r2SCAN gives a neutral iridium vacancy in Ir5ZnIn2B2 (space group P4/mbm, No. 127) (site 2c at 0 0.5 0.5, Ir-rich) an unrelaxed E_form of 1.40 eV and a net moment change of 0.0 Bohr magnetons. r2SCAN predicts that a neutral germanium vacancy in Ca5Ge4 (space group C2/m, No. 12) (site 4i at 0.39 0 0.39, Ge-rich) has an unrelaxed E_form of 2.03 eV.